Computed values

HSE06 predicts that MnPtTe2 [Pmma] (+2% uniaxial strain along [100], other dimensions held) has a net spin moment of 1.03 μ_B/atom. PBEsol predicts that Ga2PSb [R3m, #160] has a mean atomic volume of 24.5 A^3/atom. GW (G₀W₀@PBE) predicts that Ge4SSe2Te [Pm, #6] has a calculated smallest valence-to-conduction band gap at the same k-point of 1.114 eV. PBEsol predicts that CsBrF [I4/mmm] (-0.75% biaxial strain in the (001) plane) has a lattice strain perpendicular to the (001) planes of 0.340 %.